Simulation summary

| formula | case | theory | remark | result |
|---|---|---|---|---|
| Si(100)-(2×1), with one Br on each dimer atom | etch step (*Si)2(*SiBr)SiBr + Br2(g) → (*Si)(*SiBr)SiBr2 + *SiBr (Br2 breaking the Si-Si back bond), 1.18 nm² cell | transition-state theory on HSE06-D3(BJ)//r2SCAN+rVV10 | r2SCAN+rVV10 missed its lab check on barriers; a lower path may exist | log10 of the gas-surface reaction rate per open site in s⁻¹ at 1 Torr and 25 °C, gas phase as the initial state -32.9; log10 of the gas-surface reaction rate per open site in s⁻¹ at 1 Torr and 250 °C, gas phase as the initial state -17.9; log10 of the gas-surface reaction rate per open site in s⁻¹ at 1 Torr and 600 °C, gas phase as the initial state -9.8; log10 k (k in s⁻¹) at 25 °C, starting from the adsorbed state -26.9; log10 k (k in s⁻¹) at 250 °C, starting from the adsorbed state -10.2; log10 k (k in s⁻¹) at 600 °C, starting from the adsorbed state -1.3 |
| Si0.5Ge0.5(100)-(2×1), with one F on each dimer atom | etch step F2(g) → F (on a further Si) + F (on its neighbour Si and a further Ge), with the surface's Si-Ge parted (the first reaction of F2 near the Si-Ge dimer bond of (*Ge)(*GeF)(*Si)SiF), at a site where one Si atom starts bonded to F at 1.59, Si at 2.36, Ge at 2.39, Ge at 2.47 Å, 1.22 nm² cell | transition-state theory on HSE06-D3(BJ)//r2SCAN+rVV10 | r2SCAN+rVV10 missed its lab check on barriers; another bond may react more easily; one random arrangement of the alloy | log10 of the gas-surface reaction rate per open site in s⁻¹ at 1 Torr and 25 °C, gas phase as the initial state -0.3; log10 of the gas-surface reaction rate per open site in s⁻¹ at 1 Torr and 250 °C, gas phase as the initial state 1.1; log10 of the gas-surface reaction rate per open site in s⁻¹ at 1 Torr and 600 °C, gas phase as the initial state 1.9 |
| α-cristobalite SiO<sub>2</sub>(101) surface with 4.9 single silanols/nm² | etch step (*O)3SiCl + Cl2(g) → (*O)2SiCl2 + *OCl (Cl2 breaking the Si-O back bond), simulation cell of 1.63 nm² | transition-state theory on HSE06-D3(BJ)//r2SCAN+rVV10 with a CCSD(T) cluster correction | r2SCAN+rVV10 missed its lab check on barriers; a lower path may exist | log10 of the elementary-step rate per free surface site in s⁻¹ from the gas at p = 1 Torr and T = 25 °C -52.6; log10 of the elementary-step rate per free surface site in s⁻¹ from the gas at p = 1 Torr and T = 250 °C -29.3; log10 of the elementary-step rate per free surface site in s⁻¹ from the gas at p = 1 Torr and T = 600 °C -16.8; log₁₀ of the surface reaction rate constant k (s⁻¹) from the adsorbed state at 25 °C -48.1; log₁₀ of the surface reaction rate constant k (s⁻¹) from the adsorbed state at 250 °C -22.6; log₁₀ of the surface reaction rate constant k (s⁻¹) from the adsorbed state at 600 °C -9.0 |
| Si(001)-(2×1):Cl with a single C atom directly beneath the reaction site | reaction SiCl2(g) + Cl* → SiCl3* (insertion in a surface bond) at a surface Si atom, A = 2.36 nm² per surface cell | transition-state theory on rev-vdW-DF2//r2SCAN+rVV10 | not checked against measurements | common logarithm of the barrier-crossing frequency per free site, in s⁻¹, from the gas at 1 Torr and 400 °C 0.1; common logarithm of the barrier-crossing frequency per free site, in s⁻¹, from the gas at 1 Torr and 600 °C 0.4; common logarithm of the barrier-crossing frequency per free site, in s⁻¹, from the gas at 1 Torr and 800 °C 0.6; common logarithm of the barrier-crossing frequency per free site, in s⁻¹, from the gas at 1 Torr and 1000 °C 0.7; log10 k (s⁻¹) for barrier crossing from the adsorbed state, 400 °C 9.0; log10 k (s⁻¹) for barrier crossing from the adsorbed state, 600 °C 9.5 |